| compound | space group | method | remark | theoretical band gap [eV] |
|---|---|---|---|---|
| LaFeGa5 | P4/mmm | HSE03 | not the ground state; doubtful | 0.00 |
| Zn3Sn2SiP6 | C2 | vdW-DF-C09 | - | 0.63 |